compound, space group, functional, mean Bader basin volume (Cs) [Å³], mean Bader basin volume (Li) [Å³], mean Bader basin volume (Tl) [Å³], mean Bader basin volume (I) [Å³]
CsLiTlI₃, Cmcm, r2SCAN+rVV10, 41.9, 4.3, 32.8, 57.9